Formula & Space group & Case & Method & Remark & Result \\
\hline
Mo$_{3}$TaS$_{6}$Se$_{2}$ & P3m1 & neutral Se on the S site (site 1 of 6), 36-atom cell, chemical potentials of the pure elements & PET-OMat-S (machine-learned potential) & doubtful: it includes the strain energy of another functional's geometry & E$_{form}$ 0.40 eV \\
TiMoCo & Ima2 & (010) face, film 11.7 angstroms in thickness & PET-OMAD-S (machine-learned potential) & - & surface energy σ 2.68 J/m^2 \\
SnGeBi4S8 & C2/m & sheet, 1 layer & HSE06 & - & calculated band gap E$_{g}$ 1.19 eV \\
TaMoN$_{2}$ & P3m1 & - & GGA-PBE & - & N(E) within ~0.4 eV of E$_{F}$ 0.313 states/eV per atom \\
Li$_{2}$GeWO$_{6}$ & R-3 & (11-20) face, film 10.1 angstroms in thickness & revPBE & - & CBM depth below vacuum 4.26 eV \\
vacancy-ordered double perovskite Cs2PtBr6 & Fm-3m & (110) surface, 11.3 Å film & r²SCAN+D3(BJ)-ATM & - & CBM depth below vacuum 5.05 eV \\
ordered Mg$_{0.25}$Zn$_{0.75}$O & Cm & neutral Zn monovacancy (site 1 of 3), 32-atom supercell at -2.4% (11-20) epitaxial strain & LDA & doubtful: the moment doesn't fit the electron count, so bands are partly filled on this k-mesh & net spin magnetic moment per cell 1.875 μB; maximum site-projected spin moment 0.345 μB \\
MAX-phase Ti$_{2}$AlN & - & neutral C interstitial, supercell of 32 atoms & r²SCAN & - & N(E) within ~0.4 eV of E$_{F}$ 0.448 states/eV per atom \\